Simulation summary

According to GGA-PBEsol, Bi2Na (Fd-3m) has a calculated band gap of 0.0 eV.

According to HSE12s, WTiSi4 (F222) has a calculated band gap of 0.0 eV.

At the r2SCAN50 level, TiZnF6 (Fm-3m) (+3% (001) biaxial strain, out-of-plane dimension fixed) shows a calculated band gap of 10.9 eV.

At the WC level, VNi3 (I4/mmm) (on the lattice of TaNi3) shows a calculated band gap of 0.0 eV.

According to HSEsol, Al4NiPdY2 (Amm2) (using the Y2PdAuAl4 cell parameters) has a calculated band gap of 0.0 eV.

At the HSE06 hybrid DFT level, LiNaK2S2 (P-4m2) shows a calculated band gap of 4.0 eV.

At the OFR2 level, Al2GaInSb3As (Cm) shows a calculated band gap of 0.0 eV.

According to HSE06 hybrid DFT, Zn4S2SeTe (I-42m) has a calculated band gap of 2.4 eV.

According to MS0, ThSeF2 (Pmmn) has a calculated band gap of 2.5 eV.

At the r2SCAN meta-GGA level, L10 NiFe (P4/mmm) (+3% uniaxial strain along [100]) shows a calculated band gap of 0.0 eV.

At the TM level, HgCd6Se3Te4 (R3m) shows a calculated band gap of 0.2 eV.

At the HSE06 hybrid DFT level, Mg2CaSe3 (P-3m1) shows a calculated band gap of 3.2 eV.

At the MS-PBEl level, TiSi2-type TiGe2 (+2% (100) biaxial strain, out-of-plane dimension fixed) shows a calculated band gap of 0.0 eV. Measurements on unstrained TiGe2 (Fddd) find a band gap of 0 eV (metallic, no gap).

According to GGA-PBEsol, Nb2CaSrN2O4 (I4mm) has a calculated band gap of 1.4 eV.

According to HSE06 hybrid DFT, VB2 (R-3m) (-1.6% [0001] uniaxial strain) has a calculated band gap of 0.0 eV. Experimentally, unstrained VB2 (phase not stated) has a band gap of 0 eV (metallic, no gap).

According to HSEsol, Sc2S2O6ClF (Pm) (using the Sc2Se2O6ClF cell parameters) has a calculated band gap of 5.0 eV.

According to DD-r2SCANH, ZrGeO4 (Cmmm) has a calculated band gap of 3.8 eV.

At the TPSS level, HfNbMo2 (P4/mmm) shows a calculated band gap of 0.0 eV.

At the r2SCAN meta-GGA level, ScRhNiIn (Imm2) shows a calculated band gap of 0.0 eV.

At the r2SCAN meta-GGA level, PbO2 (C2/m) (remark: doubtful: the gap is so narrow that the bands may be crossed or inverted) shows a calculated band gap of 0.1 eV. In the lab, PbO2 (β, P42/mnm) shows an optical gap of 1.7 eV.

At the r2SCAN+rVV10 level, SnHgCuNaSe4 (I-4) (under biaxial strain of -2.4% in the (110) plane) shows a calculated band gap of 0.2 eV.

At the r2SCAN+SOC level, Ca4Sn2SeS7 (Pm) shows a calculated band gap of 0.9 eV.

At the HSE06 hybrid DFT level, In3Ga3Sb2As3P (Cm) shows a calculated band gap of 0.4 eV.

According to HSE06 hybrid DFT, AuCa4 (Pm-3m) has a calculated band gap of 0.0 eV.

According to r2SCAN meta-GGA, Si4GeSn3 (P2) (+1.2% [001] uniaxial strain) has a calculated band gap of 0.0 eV.

At the HSE06 hybrid DFT level, W3Zn2CdGe6 (Fmmm) shows a calculated band gap of 0.0 eV.

At the GGA-PBEsol level, CaGeS2 (Pm) shows a calculated band gap of 0.7 eV.

At the HISS level, Ir3RuSr8 (Pm-3m) (+1% [111] uniaxial strain) shows a calculated band gap of 0.0 eV.

At the evGW0@PBEsol level, ZnS (P3m1) shows a calculated band gap of 3.5 eV. In the lab, ZnS (zincblende, F-43m) shows a band gap of 3.66 eV (300 K).

At the MS1 level, K2NaCuF6 (Fm-3m) shows a calculated band gap of 2.1 eV.

According to HISS, YCuMnGe2 (I-4m2) (-0.75% uniaxial strain along [110]) has a calculated band gap of 0.0 eV.

At the r2SCAN+rVV10 level, InNaSe2 (P-3m1) (under biaxial strain of -1% in the (0001) plane) shows a calculated band gap of 1.7 eV.